Task: estimate the r2SCAN result for the (10-11) surface plane of Ag<sub>3</sub>NO<sub>3</sub>Se (space group #161) (terminated by a half layer of O, with O and Ag beneath, from the bulk band edges).
Answer: ionization potential 5.69 eV

Task: estimate the HSE06 result for the (102) surface of Sn4Se3S (space group Pm) (ending in S over Se, from the bulk band edges).
Answer: ionization potential 5.21 eV

Task: estimate the HSE06 result for the (100) surface of Ba2CaTeO6 (space group Fm-3m) (ending in O over 2 Ba, from the bulk band edges).
Answer: ionization potential 5.41 eV

Task: estimate the HSE06 result for the (010) surface plane of BiLa<sub>3</sub>Se<sub>6</sub> (space group #36) (Bi-terminated, with 3 Se and 3 La beneath, from the bulk band edges).
Answer: ionization potential 6.08 eV

Task: estimate the HSE06 result for the (001) surface plane of thenardite-type silver sulphate (terminated by 2 O, with Ag<sub>2</sub>S beneath, from the bulk band edges).
Answer: ionization potential 7.12 eV

Task: estimate the r2SCAN result for the (11-20) surface plane of glaserite K<sub>1.5</sub>Na<sub>0.5</sub>SO<sub>4</sub> (terminated by 2 O, with K<sub>3</sub>NaS<sub>2</sub>O<sub>4</sub> beneath, from the bulk band edges).
Answer: ionization potential 6.84 eV

Q: What does r2SCAN give for the (101) surface plane of Ba<sub>3</sub>O<sub>5</sub>Ti (space group #140) (terminated by a half layer of O, with O and Ba beneath, from the bulk band edges)?
A: The ionization potential is 4.28 eV.

Task: estimate the r2SCAN result for the (110) surface plane of AlGaO<sub>4</sub>Zn (space group #74) (terminated by a half layer of Zn, with 2 O beneath, from the bulk band edges).
Answer: ionization potential 6.82 eV

Task: estimate the r2SCAN result for the (110) surface plane of Ge<sub>2</sub>MgO<sub>5</sub> (space group #2) (O-terminated, with O, O and O beneath, from the bulk band edges).
Answer: ionization potential 7.97 eV

Q: What does r2SCAN give for the (100) surface plane of columbite-type magnesium metavanadate (O-terminated, with V beneath, from the bulk band edges)?
A: The ionization potential is 8.14 eV.

Q: What does r2SCAN give for the (110) surface plane of GaN<sub>4</sub>PZn<sub>2</sub> (space group #82) (terminated by a half layer of ZnGa, with N beneath, from the bulk band edges)?
A: The ionization potential is 6.08 eV.

Task: estimate the HSE06 result for the (10-2) surface of Cs2Mn(SO4)2·6H2O (space group P21/c) (ending in H over H and H, from the bulk band edges).
Answer: ionization potential 5.89 eV